At the HSE06 hybrid DFT level, Cs2TeCl4Br2 (I4/mmm) shows a calculated VBM–CBM gap of 3.08 eV.
According to PET-OMat-S (machine-learned potential), the (100) surface of LaRh2B2N (I4/mmm) (7.7 Å film) has a surface energy of 1.63 J/m^2.
At the DFT (PBEsol) level, a (100) slab of CaMgIn (P4/nmm) (13.4 Å film) (remark: doubtful) shows a near-Fermi-level density of states (DOS, window half-width ≈ 0.2 eV) of 0.519 states/eV per atom.
According to DFT (PBEsol), V_Cl× (site 1 of 2) in CsScTl2Cl6 (R3) (30-atom cell) has a total magnetic moment per cell of 1 μ_B and a max. atomic spin moment ms of 0.117 μ_B.
According to r2SCAN meta-GGA, a (100) slab of EuCoO3 perovskite (10.6 Å film) (remark: doubtful: the cells may be in different spin or electronic states, so their differences needn't come from the stated change) has a surface energy of 1.13 J/m^2.
At the MACE-MPA-0 (machine-learned potential) level, Pd6AuZn2 (Fmmm) shows an arithmetic mean of the Voigt and Reuss shear moduli of 46.73 GPa, a modulus of elasticity (Hill average) of 126.6 GPa, a VRH Poisson's ratio of 0.355, an isotropic aggregate VP of 4.234 km/s, a transverse elastic wave velocity in the polycrystal of 2.009 km/s and a ΘD (elastic) of 270.5 K.
At the DFT (PBEsol) level, ordered Ta0.5Nb0.5CoP (Pmn21) shows a near-Fermi-level density of states (DOS, window half-width ≈ 0.4 eV) of 0.689 states/eV per atom and a mixing energy relative to TaCoP and NbCoP in the Pnma structure of -1.598 meV atom⁻¹.
According to HSE03, TiAl3-type Pd3In (I4/mmm) has a near-Fermi-level density of states (DOS, window half-width ≈ 0.4 eV) of 0.313 states/eV per atom.
At the r2SCAN meta-GGA level, In2B2PAs3 (Cm) shows a unit-cell parameter a of 13.73 angstrom, a unit-cell edge length b of 3.755 angstrom, a c-axis length of 6.756 angstrom, a volumetric mass density of 5.342 g/cm^3, a mean nearest-neighbour distance of 2.215 angstrom and a lattice parameter β (conventional cell) of 115.2 deg.
According to HSE06 hybrid DFT, a (11-20) slab of La2ZnVO6 (R-3) (8.4 Å film) has a mean nearest-neighbour distance of 1.973 angstrom, a slab thickness between the outermost nuclei of 7.714 angstrom and a minimum nearest-neighbour distance of 1.723 angstrom.
According to r²SCAN+D3(BJ)-ATM, a (010) slab of Mg2CdTe3 (Cc) (6.8 Å film) has a surface energy of 0.43 J/m^2.
According to DFT (PBEsol), In substituting for Sc (8-fold site) in Sc5Sb3S (P63/mcm) (10% In) has a near-Fermi-level density of states (DOS, window half-width ≈ 0.4 eV) of 0.688 states/eV per atom.